Computed values

Task: estimate the CHGNet 0.3.0 (machine-learned potential) result for rhombohedral CdPbSSe in R3m.
Answer: volume 25.3 A^3/atom